Calculated properties

1. Sr3ScCrO6 (R-3c): r2SCAN+U mass per unit volume 5.11 g/cc, decomposition energy ΔEd (compound minus competing phases) -51 meV/atom
2. PdAuTe4 (P-3m1): r2SCAN meta-GGA mass per unit volume 8.86 g/cc, decomposition energy ΔEd (compound minus competing phases) 30 meV/atom, crystal binding energy relative to isolated atoms 2.94 eV/atom, N(EF) 0.64 per eV per atom
3. L10 PdAu (P4/mmm): r2SCAN meta-GGA mass per unit volume 15.59 g/cc, decomposition energy ΔEd (compound minus competing phases) 16 meV/atom, crystal binding energy relative to isolated atoms 3.86 eV/atom, N(EF) 0.48 per eV per atom
4. YbIn3 (Pm-3m): r2SCAN meta-GGA mass per unit volume 8.80 g/cc, decomposition energy ΔEd (compound minus competing phases) -51 meV/atom, crystal binding energy relative to isolated atoms 2.79 eV/atom
5. Sc5In3 (P63/mcm): r2SCAN meta-GGA mass per unit volume 4.95 g/cc, decomposition energy ΔEd (compound minus competing phases) 41 meV/atom, crystal binding energy relative to isolated atoms 3.87 eV/atom, N(EF) 1.12 per eV per atom
6. Fe8Al (I4/mmm): r2SCAN meta-GGA mass per unit volume 7.32 g/cc, decomposition energy ΔEd (compound minus competing phases) 28 meV/atom, crystal binding energy relative to isolated atoms 4.61 eV/atom, N(EF) 0.62 per eV per atom
7. SrLaO2Br (Cmcm): r2SCAN meta-GGA mass per unit volume 4.92 g/cc, decomposition energy ΔEd (compound minus competing phases) 14 meV/atom, crystal binding energy relative to isolated atoms 5.72 eV/atom
8. K2GdCl5 (Pnma): r2SCAN+rVV10 mass per unit volume 3.27 g/cc, decomposition energy ΔEd (compound minus competing phases) -39 meV/atom, crystal binding energy relative to isolated atoms 4.14 eV/atom